* Mo at the Σ5 (210)/[001] symmetric tilt GB in body-centred cubic W, area per solute atom of 0.90 nm²: DFT (r2SCAN) (remark: this method missed its lab check) E_seg,min (from a bulk W substitutional site, negative if bound) -0.23 eV